{"compound": "β-Si3N4(0001) with 6.0 Si-H and 6.0 NH per nm²", "system": "recoil ejection of NH from the surface, 1.50 nm² cell, 0 K, one simulation of a 11.21 eV kick along the outward normal to the whole NH unit, which is anchored by 2 N-Si bonds and whose N sits 1.22 Å below the top atom", "method": "r2SCAN molecular dynamics", "max. NH restoring force [eV/Å]": 6.70, "height gain of the NH at peak restoring force [Å]": 0.8, "polar emission angle of NH on clearing the surface [°]": 52, "in-plane translational energy of NH on leaving the surface [eV]": 0.53, "kinetic energy of the NH group about its centre of mass as it comes free [eV]": 0.15, "slab KE as the NH fragment clears the surface [eV]": 1.66}